Calculated properties

Formula & Symmetry & Case & Functional & Remark & Result \\
\hline
monoclinic Zn$_{6}$S$_{3}$Se$_{2}$Te & Cm, no. 8 & sulfur-site antimony (site 2 of 3), 1 of 9 replaced & r2SCAN+D3(BJ) & - & net spin magnetisation per cell 0.940 Bohr magnetons; highest spin moment of any atom 0.227 Bohr magnetons \\
MgB4 & Pnma & - & LDA & - & theoretical max. energy gap near E$_{F}$ 0.342 eV; theoretical HOMO-LUMO gap 0.342 eV \\
orthorhombic Ti$_{3}$W$_{4}$ & Fmm2, no. 42 & (100) facet, 7.9 Å thick film & r²SCAN & - & D(E) averaged from about 0.2 eV below to about 0.2 eV above E$_{F}$ 1.102 states/eV per atom \\
hexagonal Y$_{3}$Rh$_{3}$In$_{2}$ & P6$_{3}$/mcm, no. 193 & indium-site tin, 1 of 8 replaced & GGA-PBEsol & - & substitutional energy -0.3 eV \\
rhombohedral GaAl$_{6}$Sb$_{7}$ & R3m, no. 160 & neutral gallium on the antimony site (site 2 of 7), 42-atom host supercell & r²SCAN & - & average nearest-neighbor outward relaxation at the defect site -0.150 angstrom; largest host-atom relaxation distance 0.157 angstrom \\
2H-CuAlO2 & P63/mmc & (10-10) surface, 4.9 Å film & HSE & - & surface energy σ 0.9 J/m^2 \\
PbSnSe2 & P4/nmm & (100) surface, 6.5 Å film & HSE & - & IP 4.5 eV \\
TiPt$_{3}$ & - & (100) thin film, thickness ≈ 8 Å, Ir substituted for the outermost Pt & GGA-PBEsol & - & theoretical band-gap energy 0.0 eV \\
Pd8AgGa2 & C2/m & (110) surface, 3.8 Å film & r2SCAN+SOC & - & workfunction 4.8 eV \\
orthorhombic La$_{2}$Ni$_{3}$IrGe$_{4}$ & Cmm2, no. 35 & - & optB88-vdW & - & D(E) averaged from about 0.4 eV below to about 0.4 eV above E$_{F}$ 0.691 states/eV per atom \\
orthorhombic GaSBr & Pmn2$_{1}$, no. 31 & freestanding sheet, 1L & HSE06+D3 & - & theoretical minimum direct band gap 3.691 eV \\
monoclinic ZrTiTe$_{4}$ & P2/m, no. 10 & zirconium-site scandium, 1 of 4 replaced & r2SCAN+rVV10+SOC & - & D(E) averaged from about 0.4 eV below to about 0.4 eV above E$_{F}$ 0.317 states/eV per atom \\
monoclinic NaOsOCl$_{4}$ & C2/m, no. 12 & freestanding sheet, 1L & r2SCAN+D3(BJ) & - & D(E) averaged from about 0.2 eV below to about 0.2 eV above E$_{F}$ 0.516 states/eV per atom \\
Cs2Ni3Te4 & Fmmm & (110) surface, 11.4 Å film & WC & doubtful: it includes the strain energy of another functional's geometry & surface energy σ 0.6 J/m^2 \\
trigonal Zn$_{8}$S$_{4}$Se$_{3}$Te & P3m1, no. 156 & sulfur-site phosphorus (site 3 of 4), 1 of 12 replaced & r2SCAN+D4 & doubtful & net spin magnetisation per cell 0.500 Bohr magnetons; highest spin moment of any atom 0.080 Bohr magnetons \\
Ta4NbW & P4/mmm & (110) surface, 6.9 Å film & HISS+SOC & - & workfunction 5.0 eV \\
hexagonal Pd$_{2}$AgZn$_{6}$ & P$\bar{6}$2m, no. 189 & (10$\bar{1}$0) facet, 12.8 Å thick film & r2SCAN+SOC & - & workfunction 4.6 eV \\
trigonal CaMg$_{5}$As$_{4}$ & P$\bar{3}$m1, no. 164 & - & r²SCAN & - & hole conductivity effective mass (directional harmonic mean) 0.270 m0 \\
IrCoGe2 & Fm-3m & - & PBEsol+DMFT & - & highest long-lived on-site d-electron moment in the paramagnetic (PM) phase 0.893 Bohr magnetons; max. instantaneous d moment 1.540 Bohr magnetons \\
orthorhombic Ti$_{2}$AlO$_{5}$ & Cmcm, no. 63 & (001) facet, 4.8 Å thick film & GGA-PBEsol & - & surface energy σ 1.6 J/m^2 \\
monoclinic TiSnS$_{4}$ & P2$_{1}$/c, no. 14 & - & PET-OMAD-S (machine-learned potential) & - & bulk modulus K 86 GPa \\
monoclinic CsZnAs & C2/m, no. 12 & arsenic-site phosphorus, 1 of 12 replaced & SG4 & doubtful: it includes the strain energy of another functional's geometry & substitutional energy 0.1 eV \\
rhombohedral Cs$_{5}$CuAs$_{2}$ & R$\bar{3}$m, no. 166 & - & GGA-PBEsol & - & bulk modulus K 17 GPa \\
cubic Ba$_{2}$RuInO$_{6}$ & Fm$\bar{3}$m, no. 225 & indium-site tin, 1 of 4 replaced & GGA-PBEsol & not the ground state & net spin magnetisation per cell 11.07 Bohr magnetons; highest spin moment of any atom 1.562 Bohr magnetons \\